Calculated properties

Within DFT-LDA, a PtSSe (Se-Pt-S from the bottom) on PtS₂ bilayer with the PtS₂ layer on AbC and the PtSSe layer on CbA sites (sites lettered from the bottom, anions in capitals, strained to a common lattice) (remark: not checked against measurements) is found to have a ΔE vs. AbC AcB stacking of 121.75 meV per unit cell, a vdW gap d_vdW (atomic plane to atomic plane) of 3.689 Å and a ΔV (top vacuum − bottom vacuum) of -592.6 mV.